The Nb_W defect in tetragonal WMoO₆ (P4cc) (1 in every 4 substituted) was studied in DFT (PBEsol), where its unit-cell edge length a equals 5.317 angstrom, its cell parameter along the c axis equals 7.970 angstrom, its average of the 5 shortest interatomic distances from the doping site equals 1.926 angstrom and its volume change per atom equals 4.975 %.